According to r2SCAN meta-GGA, the (100) surface of Ti4MoC4 in I4/m (10.1 Å film) has a density of states within about 0.2 eV of the Fermi energy of 0.437 states/eV per atom.
At the MACE-MPA-0 (machine-learned potential) level, the neutral nickel self-interstitial in rhombohedral LaPtNiAl in R3m, no. 160 (pure-element reservoirs, 32-atom supercell) shows a defect formation energy of 0.47 eV.
According to HSE06 hybrid DFT, a substitutional tantalum impurity at the scandium site in monoclinic ScIrGa2 in P21/m, no. 11 (substituted fraction x = 1/8) has a density of states within about 0.4 eV of the Fermi energy of 0.422 states/eV per atom.
At the GGA-PBEsol level, the orthorhombic NiSbAs (010) surface in Pmn21, no. 31 (d_slab = 9.8 Å) (remark: doubtful) shows a WF of 4.50 eV.
At the r2SCAN meta-GGA level, tetragonal SrNi4In2 in I4/mcm, no. 140 shows a cell volume per atom of 17.4 Å3/atom.
According to r2SCAN+SOC, tetragonal Fe3Co2 in I4/mmm, no. 139 has a density of states within about 0.2 eV of the Fermi energy of 0.422 states/eV per atom, a largest local magnetic moment (spin contribution) of 2.965 μB and a magnitude of the largest atomic orbital magnetic moment of 0.059 μB.
According to r2SCAN meta-GGA, a neutral sulfur-on-tellurium antisite in orthorhombic Zn3S2Te in Imm2, no. 44 (pure-element reservoirs, 30-atom supercell) has a defect formation energy of -0.88 eV.
According to rev-vdW-DF2, monoclinic AlIn2GaSe2S2 in Cm, no. 8 (remark: doubtful) has an average electron effective mass of 0.29 m₀.